| crystal | space group | case | functional | remark | result | expt. |
|---|---|---|---|---|---|---|
| Cs$_2$SiF$_6$ | No. 225 | - | LAK | - | E$_{form}$ -3.45 eV per atom | formation enthalpy = -2801 kJ/mol (298 K) |
| zinc-blende AlP | No. 216 | - | MACE-MPA-0+D3(BJ) (machine-learned potential) | - | mean atomic volume 20.1 Å³/atom | - |
| SnSi$_5$GeC$_5$ | No. 6 | - | LAK | doubtful: it includes the strain energy of another functional's geometry | E$_{form}$ 0.28 eV per atom | - |
| MnZnSe$_2$ | No. 156 | (11$\bar{2}$0) surface, 8.1 Å film | PBE | - | IP 4.98 eV | - |
| Al$_2$BAs$_3$ | No. 156 | (11$\bar{2}$0) surface, 7.7 Å film | PBE | - | surface energy σ 0.52 J/m² | - |
| Sc$_3$In$_2$Ga$_3$BAl$_3$N$_{12}$ | No. 143 | - | HSE06 | doubtful: it includes the strain energy of another functional's geometry | E$_{mix}$ (ref. Sc$_3$Ga$_5$BAl$_3$N$_{12}$ and Sc$_3$In$_5$BAl$_3$N$_{12}$, both P31m) -15.04 meV per atom | - |
| FeSi-type PtAl | - | (001) surface, 7.4 Å film | WC | doubtful: it includes the strain energy of another functional's geometry | surface energy σ 1.67 J/m² | - |
| GeSiCSn | No. 8 | - | PBE | - | mean atomic volume 19.0 Å³/atom | - |
| D019 Fe$_3$Ge | - | (0001) surface, 4.2 Å film | LDA | - | electronic density of states near the Fermi level (within about 0.2 eV) 1.251 states/eV per atom; electron spin polarization in an energy window around E$_F$ -7.62 %; largest on-site spin moment 2.040 μ_B | - |
| HfZr$_2$TiN$_2$ | No. 38 | (010) surface, 15.2 Å film | optB88-vdW | - | electronic density of states near the Fermi level (within about 0.2 eV) 0.753 states/eV per atom | - |
| vacancy-ordered double perovskite Rb$_2$PtI$_6$ | - | (111) surface, 12.9 Å film | PET-OMAD-S (machine-learned potential) | - | surface energy σ 0.05 J/m² | - |
| Ga$_5$AlAs$_6$ | No. 156 | neutral Al vacancy, 48-atom cell | PBEsol | - | average outward breathing displacement of the defect's nearest neighbours -0.242 Å; largest displacement of a host atom 0.345 Å | - |